Simulation summary

r2SCAN+rVV10//rev-vdW-DF2 run on the reaction TaHCp2(NH)* + H* → TaCp2(NH)* + H2* on N-terminated ε-TaN(10-11) (remark: the same calculation in rev-vdW-DF2 missed its lab check; the barrier may be far too high, as the path may not begin at the reactant's lowest pose; the path's real top is probably higher; probably too high; only an estimate, as no saddle converged; a reactant or product has no intact minimum) finished: activation energy Ea (reference: reactants adsorbed separately) = 2.05 eV
DD-PBE0 on HSE06 geometries run on h-boron nitride, B(N)-C(N) complex, at the measured lattice, charge 0, spin 1/2, about C1 symmetry, nucleus: B with 3 B at 1.59 to 1.76 Å and 1 C at 1.87 Å, part of the defect and with the most spin finished: ¹¹B isotropic HFCC = 15.5 MHz, dipolar hyperfine coupling T of ¹¹B (A∥ = a_iso + 2T) = 27.2 MHz, CQ(¹¹B) = -3.77 MHz, Voronoi spin population of the atom = 0.393 electrons
PBE0-D3(BJ)//ωB97X-D3(BJ) run on gaseous CuCl, name: copper monochloride finished: adiabatic electron affinity (AEA) = 1.39 eV
ωB97M-V//ωB97X-D3(BJ) run on gaseous Ni(CO)3(CNMe), name: tricarbonyl(methyl isocyanide)nickel (remark: not checked against measurements) finished: VDE of the anion (dissociated into weakly bound fragments) = 1.44 eV
rev-vdW-DF2 with HSE06 band edges run on cubic Sc2O3 in Ia-3, Ag on Sc's site, on the 8a site with 6 O neighbours at a mean 2.12 Å, with the pure elements as reservoirs (remark: not checked against measurements) finished: midgap formation energy = 8.95 eV, thermodynamically stable charge state at EF = E_VBM + Eg/2 = -2 e
RPBE at r2SCAN's lattice run on A-type lanthanum oxide, Hf(La)-Si(La) complex, charge +2, at a 4-fold site of O, C1 but nearly Cs symmetry, local vibrational mode: the highest of 4 found about its light atoms, mainly a stretch of O-Si (remark: its lab check passed, but had no case like this) finished: wave number within the harmonic approximation = 854 cm⁻¹
PBEsol run on SiO2(101)-supported Sb_3 (α-cristobalite phase, 2.4 –OSiMe3 and 2.4 –OH per nm² of surface), before reaction with the surface (remark: the same calculation in r2SCAN+rVV10 missed its lab check; may include a change of the surface itself; an atom lies within the surface; the flat form isn't level) finished: total energy difference, heaped or upright configuration minus flat-lying configuration = 0.02 eV
r2SCAN ΔSCF on HSE06 geometries run on orthorhombic Hf0.5Zr0.5O2(100) on amorphous SiO2, Hf atom (bonded to 6 O at 1.98 to 2.41 Å and 2 F at 2.09 to 2.35 Å; bonded to the added F; 1.4 Å into the orthorhombic Hf0.5Zr0.5O2 from the interface) at an O vacancy with added 2 F (charge +2; 0.3 Å into the orthorhombic Hf0.5Zr0.5O2 from the interface) in a stack (remark: atoms' shifts narrowly missed their lab check; one small model of the interface; the alloy is an ordered stand-in; the defect has rebonded away from its first site; the frozen core made Hf's shifts 21% too large in test molecules) finished: hafnium 4f binding-energy shift relative to the mean line inside defect-free orthorhombic Hf0.5Zr0.5O2 = 1.32 eV
PBEsol run on H diffusion along the Σ3 (112)[1-10] symmetric tilt grain boundary in fcc Al (remark: the same calculation in r2SCAN missed its lab check) finished: [1-10] diffusion activation energy, migration plus any defect formation = 0.04 eV, [11-1] diffusion activation energy, migration plus any defect formation = 0.19 eV, change in diffusion activation energy from bulk to boundary (direction of lowest activation energy) = -0.13 eV, activation energy in the easiest direction minus the bulk value, plus the segregation energy = -0.36 eV
HSE06 on r2SCAN+rVV10 geometries run on Zn0.67Mg0.33O:Ge with compensating cation vacancies, layered hexagonal with the layers fixed flat, cation-site fractions 4.17% Ge and 4.17% vacant, no applied stress, one SQS realization with cell contents Zn28Mg16Ge2O48 (remark: not checked against measurements) finished: VBM position with the wurtzite VBM as zero, anion-aligned = 0.01 eV, conduction band edge position relative to the wurtzite conduction band edge, aligned at the anions = 0.07 eV
PBE0-D3(BJ)/SMD//B3LYP-D4 run on aqueous cleavage of the Si-O bond of Si(CH2OH)(OH)2-OSiH3 (a cluster model of a low-k film or a silane's monolayer) by F⁻, with 3 extra explicit water molecules and 1 M etchant, via an associative route (remark: this method missed its lab check) finished: Gibbs free energy of the reactant complex relative to the separated reactants at 25 °C = 9.0 kJ mol⁻¹, Gibbs free energy of the first transition state (Si-F bond formation) relative to the separated reactants at 25 °C = 35.7 kJ mol⁻¹, free energy of the adduct intermediate relative to the isolated reactants at 25 °C = 23.3 kJ mol⁻¹, ΔG‡(TS2) with respect to the separated reactants for Si–O bond scission at 25 °C = 52.0 kJ mol⁻¹, ΔGPC relative to isolated reactants (T = 25 °C) = 22.0 kJ mol⁻¹
r2SCAN on r2SCAN+rVV10 geometries run on bare monoclinic-phase HfO2 (-111) substrate, surface Hf atom (bonded to 5 O, and to N of the adsorbate; 1.1 Å below the adsorbate-free surface's top heavy atom) beside the adsorbed product of the step Hf(NMe2)3* → Hf(NMe2)2* + NMe2* (earlier: Hf(NMe2)4 dissociates at its bond to NMe2), adsorbate coverage of 0.76 per nm² (remark: the product may have lower forms) finished: ground-state Bader charge of Hf = 2.59 e, Bader charge of Hf with the core hole (hole charge included) = 2.69 e
r2SCAN+rVV10 run on Pd/Ru(0001) (single adatom) (remark: this method missed its lab check on metal adatoms) finished: adatom binding energy relative to the free atom (negative = bound) = -4.112 eV
rev-vdW-DF2 run on reaction Mo(cyclo[CCHCHCHCH])(Cp)* → Mo(Cp)* + cyclo[CCHCHCHCH]* on Si-terminated hexagonal MoSi2(10-11) (remark: the saddle has no imaginary mode on a rigid slab) finished: r(Mo···C) of the scissile bond in the transition structure = 3.21 Å, Bader charge on the adsorbate in the transition state (net) = -0.90 e, ZPE correction to the forward barrier = -0.02 eV
HSE06 + transition-state theory with a kT/h prefactor run on an O vacancy near the interface of SiO2 on the polar faces of GaN, 3.0 Å into the amorphous SiO2 from interface 1, the Ga face, (0001), of GaN against SiO2, total charge +1, reaction: Si-H-Si → Si-Si + H on a nearby anion (remark: one path at one site in one model; not checked against measurements) finished: common logarithm of the forward rate coefficient in s⁻¹, with zero-point correction, at 125 °C = -14.2, common logarithm of the forward rate coefficient in s⁻¹, with zero-point correction, at 400 °C = -2.9
LC-ωPBE-D3(BJ)/SMD//B3LYP-D4 run on combined attack of H3PO4(aq) and H3O⁺(aq) that cleaves the Si–N bond in silicon nitride modeled as the cluster Si(NHSiH3)2(NH2)-NH2, with 3 extra water molecules treated explicitly, 1 mol L⁻¹ preassembled etchant, via an associative pathway (remark: this method missed its lab check) finished: Gibbs free energy of the reactant complex relative to the separated reactants at 25 °C = -24.9 kJ mol⁻¹, Gibbs free energy of the first transition state (Si-O bond formation) relative to the separated reactants at 25 °C = -20.7 kJ mol⁻¹, free energy of the adduct intermediate relative to the isolated reactants at 25 °C = -96.2 kJ mol⁻¹, ΔG‡(TS2) with respect to the separated reactants for Si–N bond scission at 25 °C = -65.2 kJ mol⁻¹, ΔGPC relative to isolated reactants (T = 25 °C) = -118.5 kJ mol⁻¹
r2SCAN run on 3C-SiC in F-43m, B on C's site, net spin 2 μB at charge +1 and 1 μB at charge 0 (remark: one charge would lose its carrier to a band) finished: offset ΔQ of the potential energy curve minima for charge states +1 and 0 = 0.86 amu^½ Å, peak atomic displacement for the +1/0 charge-state pair = 0.08 Å
rev-vdW-DF2 run on bare Mo(110) surface, band of the antisymmetric deformation of CH3 bonded to N (the higher in wavenumber of 2 such; 2 modes per cell) at the reacting site before the step NMe2* → NMe* + CH3* (earlier: NMe2 is adsorbed alone), simulation cell of 1.1 nm² (remark: not checked against measurements) finished: infrared band strength per cell for out-of-plane polarisation = 7.0 km/mol
HSE06 on r2SCAN geometries run on amorphous multicomponent oxide with In, Ga and Zn cations in a mole ratio of 1:4:1, In atom (with a share of the trapped electrons; neighbours O at 2.11, 2.30, 2.44 and 2.55 Å; nearest metal Ga at 2.75 Å; 3.47 Å from the defect) at interstitial H (charge -1; as a hydroxyl; nearest metals Ga at 2.5 Å, Zn at 2.7 Å, In at 2.7 Å, Ga at 3.0 Å and In at 3.0 Å) (remark: such values missed their lab check, which had only other elements; a learned potential made the glass; it may ionize in a larger cell; metals trap two of the electrons, and in HSE06 such forms are almost never as stable as charge +1; includes a lasting rearrangement of the glass) finished: ¹¹⁵In NQCC (C_Q) = -427 MHz, EFG asymmetry parameter η = 0.70
r2SCAN run on alpha-Al2O3 in R-3c, Ge on Al's site next to La on Al's site, charge -1, atom: O with 2 Al at 1.79 to 1.90 Å, 1 La at 2.13 Å and 1 Ge at 2.20 Å, 2.1 Å from the defect finished: ground-state Bader charge of O = -1.51 e, change in O Bader charge relative to the perfect crystal = 0.17 e
HSE06 run on YAl3N4 in Cm, point defect Ba(Al), alloy with ordered site occupancy, 2a crystallographic site with 4 adjacent nitrogen atoms, 1.96 Å away on average (remark: the host's gap may be too narrow; not checked against measurements) finished: acceptor ionization energy (0/-) = 0.63 eV, charge-state transition level (0/-) under the CBM = 3.10 eV
r2SCAN+rVV10//rev-vdW-DF2 run on adlayer of CuCp on Al/Cu-terminated θ-CuAl2(101), A = 1.88 nm² (remark: not checked against measurements) finished: average formation energy per adsorbate at a coverage of 0.5 nm⁻², relative to bulk Cu and gas-phase CH4 and H2 = 5.59 eV, average formation energy per adsorbate at a coverage of 1.1 nm⁻², relative to bulk Cu and gas-phase CH4 and H2 = 5.59 eV, average formation energy per adsorbate at a coverage of 2.7 nm⁻², relative to bulk Cu and gas-phase CH4 and H2 = 5.86 eV, average formation energy per adsorbate at a coverage of 3.2 nm⁻², relative to bulk Cu and gas-phase CH4 and H2 = 6.00 eV, average formation energy per adsorbate at a coverage of 4.3 nm⁻², relative to bulk Cu and gas-phase CH4 and H2 = 6.12 eV, average formation energy per adsorbate at a coverage of 5.3 nm⁻², relative to bulk Cu and gas-phase CH4 and H2 = 6.82 eV
HISS run on aluminum nitride (AlN), C(N)-V(Al) complex, net spin moment: 0 μB for charge +2, 1 μB for charge +1 (remark: it has rearranged away from the named sites; the same atoms are lower as another defect; one charge is never the lowest (negative U); an unsure charge correction) finished: offset ΔQ of the potential energy curve minima for charge states +2 and +1 = 1.39 amu^½ Å, peak atomic displacement for the +2/+1 charge-state pair = 0.25 Å
RPBE//rev-vdW-DF2 run on reaction SiH2Cl2* → SiH2Cl* + Cl* on Si-terminated MnP-type RhSi(011) (axes b < a < c) precovered with 8.8 Cl per nm², A = 1.58 nm² finished: transition-state energy referenced to the vapor-phase reactant = 3.06 eV